First-principles data

ZrN (Fm-3m), Bi on N's site, rich limits set by the pure elements or spontaneous vacancies, ignoring other compounds by optB86b-vdW on r2SCAN geometries (remark: not checked against measurements) => solution energy (Zr-rich, Bi from bulk Bi) 7.78 eV, solution energy (N-rich, Bi from bulk Bi) 10.60 eV
additional cobalt atom in the amorphous Y$_2$O$_3$ matrix, defect charge +2, E$_F$ at mid-gap, mean over cells (lowest-energy site in each) by r2SCAN (remark: not checked against measurements; a learned potential made the glass; the glass settled further in some cells) => solution energy (against bulk Co) 0.87 eV, solution energy (against a free Co atom) -3.76 eV
single Y impurity atom in glassy SiOₓ with x = 1.5, defect charge 0, energetically preferred site of each cell, arithmetic mean over cells by HSE06 on r2SCAN geometries (remark: not checked against measurements; the glass is a bond-switching model) => solution energy (against a free Y atom) -3.28 eV
porous OSG (SiCOH) network of composition Si$_{27}$C$_{18}$O$_{45}$H$_{54}$ with three Si atoms for every two methyl groups, one NO molecule, guest in the most stable position of one cell, its centre 2.43 Å from the nearest atom of the empty glass, nearest guest–host pair O–H at 2.72 Å by rev-vdW-DF2 on r2SCAN+rVV10 geometries (remark: not checked against measurements; the glass is a bond-switching model; the search can miss sites where the gas takes an electron or reacts) => solution energy (from the free gas, negative if bound) -0.20 eV
titanium disilicide (Cmcm, orthorhombic), V_Ti–Br complex, Br coordinated by 8 Si, vacancy formation energy included, Br referenced to Br$_2$ gas and removed Ti to elemental Ti by PBEsol on rescaled r2SCAN geometries (remark: not checked against measurements) => solution energy (without zero-point energy) 6.57 eV, solution energy (with zero-point energy from r2SCAN) 6.59 eV
Ru-Al compound Ru$_2$Al$_3$ (I4/mmm, tetragonal), Mo replacing Ru by optB86b-vdW on r2SCAN geometries (remark: not checked against measurements) => solution energy (against bulk Mo and bulk Ru) 1.93 eV
tungsten monocarbide (P$\bar{6}$m2, hexagonal), Ta replacing W, Δμ$_i$ ≤ 0 and vacancy E$_f$ ≥ 0 as the only bounds on the rich limits, no limits from other compounds by r2SCAN (remark: not checked against measurements) => solution energy (W-rich, Ta from bulk Ta) -0.20 eV, solution energy (C-rich, Ta from bulk Ta) -0.66 eV
MoN (Pnma), Ta on Mo's site by r2SCAN (remark: not checked against measurements; the perfect host can distort, which makes this less sure) => solution energy (against bulk Ta and bulk Mo) -1.17 eV
molybdenum monophosphide (P$\bar{6}$m2, hexagonal), Cd replacing P, Δμ$_i$ ≤ 0 and vacancy E$_f$ ≥ 0 as the only bounds on the rich limits, no limits from other compounds by PBEsol on r2SCAN geometries (remark: not checked against measurements) => solution energy (Mo-rich, Cd from bulk Cd) 2.44 eV, solution energy (P-rich, Cd from bulk Cd) 3.97 eV
amorphous GeS2, one HCl molecule, at one cell's lowest site, centred 3.38 Å from the nearest atom of the undisturbed glass, closest contact H to S 2.23 Å by rev-vdW-DF2 on r2SCAN+rVV10 geometries (remark: not checked against measurements; a learned potential made the glass; for the intact gas, which may also react with the glass) => solution energy (from the free gas, negative if bound) -0.45 eV
amorphous GeSe2, one Kr atom, at one cell's lowest site, centred 3.64 Å from the nearest atom of the undisturbed glass, closest contact Kr to Se 3.75 Å by PBE0-D3(BJ) on r2SCAN+rVV10 geometries (remark: not checked against measurements; a learned potential made the glass) => solution energy (from the free gas, negative if bound) -0.30 eV
cobalt disilicide (Fm$\bar{3}$m, cubic), Cr replacing Co, Δμ$_i$ ≤ 0 and vacancy E$_f$ ≥ 0 as the only bounds on the rich limits, no limits from other compounds by optB86b-vdW on r2SCAN geometries (remark: not checked against measurements) => solution energy (Co-rich, Cr from bulk Cr) 2.46 eV, solution energy (Si-rich, Cr from bulk Cr) 1.12 eV
platinum dialuminide (Fm$\bar{3}$m, cubic), V_Al–Br complex, Br neighbouring 4 Pt and 6 Al, vacancy creation included, Br from HBr precursor giving off H$_2$, Al removed to its elemental phase by RPBE on rescaled r2SCAN geometries (remark: not checked against measurements) => solution energy (without zero-point energy) 3.06 eV, solution energy (with zero-point energy from r2SCAN) 3.06 eV
tungsten mononitride (Pm$\bar{3}$m, cubic), V_N–S complex, S adjacent to 4 W and 8 N, including the cost of creating the N vacancy, relative to gas-phase S$_2$ and pure nitrogen by r2SCAN+rVV10 on rescaled r2SCAN geometries (remark: not checked against measurements) => solution energy (without zero-point energy) 1.93 eV, solution energy (with zero-point energy from r2SCAN) 1.98 eV
tungsten hemicarbide (P$\bar{3}$1m, trigonal), Zn replacing W by PBEsol on r2SCAN geometries (remark: not checked against measurements) => solution energy (against bulk Zn and bulk W) 1.37 eV
molybdenum hemicarbide (Pbcn, orthorhombic), Bi replacing C by optB86b-vdW on r2SCAN geometries (remark: not checked against measurements) => solution energy (against bulk Bi and diamond) 8.77 eV